Calculations on a neutral vacant tungsten site (Vac_W) in WCl4 (No. 12) (cell size N_atoms = 40) with DFT-PBEsol yield a total spin magnetic moment of the cell of 0.000 μ_B and a largest single-site spin moment (m_max) of 0.000 μ_B.
Calculations on a neutral vacant bismuth site (Vac_Bi) in SrBi2O6 (No. 193) (cell size N_atoms = 36) with DFT-r2SCAN yield a total spin magnetic moment of the cell of 5 μ_B and a largest single-site spin moment (m_max) of 0.793 μ_B.
With DFT-PBEsol, we obtain for a selenium dopant on a fluorine site (Se_F) (site 1 of 3) in cryolite-type Na3ScF6 (1 of 24 replaced) a total spin magnetic moment of the cell of 1 μ_B and a largest single-site spin moment (m_max) of 0.605 μ_B.
With DFT-r2SCAN, we obtain for an antimony dopant on a zinc site (Sb_Zn) (site 5 of 5) in ordered Mg0.375Zn0.625S0.625Te0.375 (No. 156) (1 of 15 replaced) a total spin magnetic moment of the cell of 1 μ_B and a largest single-site spin moment (m_max) of 0.397 μ_B.
With r2SCAN+rVV10, we obtain for a gold dopant on a platinum site (Au_Pt) in L12 CoPt3 (1 of 24 replaced) (remark: doubtful) a total spin magnetic moment of the cell of 23.48 μ_B.
Calculations on a neutral hydrogen interstitial (H_i) in CsNaSe (No. 129) (cell size N_atoms = 24) with MS0 yield a total spin magnetic moment of the cell of 1 μ_B and a largest single-site spin moment (m_max) of 0.221 μ_B.
Calculations on a neutral vacant fluorine site (Vac_F) (site 3 of 3) in BaCuCoF6 (No. 5) (cell size N_atoms = 27) with DFT-PBEsol yield a total spin magnetic moment of the cell of 11 μ_B and a largest single-site spin moment (m_max) of 2.736 μ_B.
With TASK, we obtain for an antimony dopant on a cadmium site (Sb_Cd) in Ag2CdSiS4 (No. 31) (1 of 4 replaced) a total spin magnetic moment of the cell of 1 μ_B and a largest single-site spin moment (m_max) of 0.362 μ_B.
Calculations on a neutral vacant titanium site (Vac_Ti) in a sheet of Hf2TiS6 (cell size N_atoms = 36) with DFT-HSE06 (remark: doubtful) yield a total spin magnetic moment of the cell of 4 μ_B.
Calculations on a cobalt dopant on a boron site (Co_B) in chalcopyrite CuBS2 (1 of 10 replaced) with DFT-r2SCAN yield a total spin magnetic moment of the cell of 2 μ_B and a largest single-site spin moment (m_max) of 2.023 μ_B.
Calculations on N substituting for O (next to 2 Ca and 2 Sn) in Ca3Sn2O7 (Cmc21) (1 in 14) with SCAN+rVV10 yield a total spin magnetic moment of the cell of 1.001 μ_B and a largest single-site spin moment (m_max) of 0.591 μ_B.
With DFT-r2SCAN, we obtain for a neutral strontium-on-manganese antisite (Sr_Mn) in Sr2MnTe2F2 (No. 115) (cell size N_atoms = 28) a total spin magnetic moment of the cell of 5 μ_B and a largest single-site spin moment (m_max) of 4.438 μ_B.
Calculations on a neutral vacant oxygen site (Vac_O) (6-fold site) in Ba2Sc2O5 (No. 46) (cell size N_atoms = 36) with r2SCAN+D3(BJ) yield a total spin magnetic moment of the cell of 2 μ_B and a largest single-site spin moment (m_max) of 0.036 μ_B.
Calculations on a lead dopant on an antimony site (Pb_Sb) in SrCaSb (No. 139) (1 of 10 replaced) with WC yield a total spin magnetic moment of the cell of 1 μ_B and a largest single-site spin moment (m_max) of 0.068 μ_B.
Calculations on a tungsten dopant on a copper site (W_Cu) in chalcostibite CuSbS2 (No. 62) (1 of 8 replaced) with DFT-PBEsol (remark: doubtful: the moment doesn't fit the electron count, so bands are partly filled on this k-mesh) yield a total spin magnetic moment of the cell of 0.540 μ_B and a largest single-site spin moment (m_max) of 0.157 μ_B.
With r2SCAN+rVV10, we obtain for a tantalum dopant on a copper site (Ta_Cu) in 2H-CuAlO2 (No. 194) (25% Ta-doped) (remark: doubtful) a total spin magnetic moment of the cell of 0.381 μ_B.
Calculations on a manganese dopant on a niobium site (Mn_Nb) in L12 NbRu3 (1 of 8 replaced) with DFT-r2SCAN (remark: doubtful) yield a total spin magnetic moment of the cell of 1.711 μ_B.
With optB86b-vdW+U, we obtain for a copper dopant on a chromium site (Cu_Cr) in InCrBF6 (No. 1) (1 of 4 replaced) a total spin magnetic moment of the cell of 13 μ_B and a largest single-site spin moment (m_max) of 3.818 μ_B.
Calculations on a neutral vacant hydrogen site (Vac_H) in CsB3H3 (No. 225) (cell size N_atoms = 28) with MGGAC yield a total spin magnetic moment of the cell of 0.998 μ_B and a largest single-site spin moment (m_max) of 0.377 μ_B.
With DFT (LDA), we obtain for a neutral oxygen interstitial (O_i) in Y6RuI10 (No. 2) (cell size N_atoms = 34) a total spin magnetic moment of the cell of 0.008 μ_B and a largest single-site spin moment (m_max) of 0.270 μ_B.
Calculations on a neutral P interstitial in In2Ga3P5 (C2) (30-atom cell) with DFT-r2SCAN yield a total spin magnetic moment of the cell of 1 μ_B and a largest single-site spin moment (m_max) of 0.220 μ_B.
With SCAN+rVV10, we obtain for Cu substituting for Mg in MgZrN2 (Pnma) (1 in 8) a total spin magnetic moment of the cell of 0.999 μ_B and a largest single-site spin moment (m_max) of 0.491 μ_B.
Calculations on H substituting for O (4-fold site) in high-pressure clinoenstatite (MgSiO3) (C2/c) (1 in 24) with DFT (LDA) yield a total spin magnetic moment of the cell of 1 μ_B and a largest single-site spin moment (m_max) of 0.401 μ_B.
Calculations on F substituting for O (site 1 of 4) in Cu3V2O8 (P21/c) (1 in 16) with SOGGA11 (remark: not the ground state; doubtful: the moment doesn't fit the electron count, so bands are partly filled on this k-mesh) yield a total spin magnetic moment of the cell of 4.388 μ_B and a largest single-site spin moment (m_max) of 0.581 μ_B.
Calculations on a scandium dopant on a hafnium site (Sc_Hf) in HfGeO4 (No. 125) (1 of 8 replaced) with DFT-PBEsol yield a total spin magnetic moment of the cell of 0.996 μ_B and a largest single-site spin moment (m_max) of 0.040 μ_B.
Calculations on a neutral vacant fluorine site (Vac_F) (next to 2 Ca, 8 F, 1 Na and 1 Y) in NaCaYF6 (No. 143) (cell size N_atoms = 27) with DFT-r2SCAN yield a total spin magnetic moment of the cell of 1 μ_B and a largest single-site spin moment (m_max) of 0.222 μ_B.
With DFT-PBEsol, we obtain for a phosphorus dopant on a sulfur site (P_S) (site 2 of 3) in Mg6S5Se (No. 12) (1 of 20 replaced) (remark: doubtful: the moment doesn't fit the electron count, so bands are partly filled on this k-mesh) a total spin magnetic moment of the cell of 0.783 μ_B and a largest single-site spin moment (m_max) of 0.279 μ_B.
Calculations on a zirconium dopant on a lanthanum site (Zr_La) in K2AcLaS4 (No. 10) (1 of 4 replaced) with DFT-PBEsol (remark: doubtful: the moment doesn't fit the electron count, so bands are partly filled on this k-mesh) yield a total spin magnetic moment of the cell of 0.500 μ_B and a largest single-site spin moment (m_max) of 0.164 μ_B.
With GAM, we obtain for Mo substituting for Cu in spinel GeCu2O4 (I41/amd) (1 in 8) (remark: doubtful: the moment doesn't fit the electron count, so bands are partly filled on this k-mesh) a total spin magnetic moment of the cell of 2.013 μ_B and a largest single-site spin moment (m_max) of 1.980 μ_B.
Calculations on a lithium dopant on a magnesium site (Li_Mg) (site 1 of 3) in ordered Mg0.75Zn0.25O (No. 8) (1 of 12 replaced) with DFT (LDA) yield a total spin magnetic moment of the cell of 0.960 μ_B and a largest single-site spin moment (m_max) of 0.154 μ_B.
Calculations on I substituting for S (site 1 of 2) in Zn3S2Te (P3m1) (25% I) with DFT-PBEsol (remark: doubtful) yield a total spin magnetic moment of the cell of 0.439 μ_B and a largest single-site spin moment (m_max) of 0.090 μ_B.
With r2SCAN+D3(BJ)-ATM, we obtain for a neutral lithium interstitial (Li_i) in MgVO2 (No. 12) (cell size N_atoms = 32) (remark: doubtful) a total spin magnetic moment of the cell of 0.366 μ_B and a largest single-site spin moment (m_max) of 2.208 μ_B.